Simulation summary

W4AlB (I422); RPA@r2SCAN; mixing energy relative to W2B and W2Al in the I4/mcm structure: 115.3 meV per atom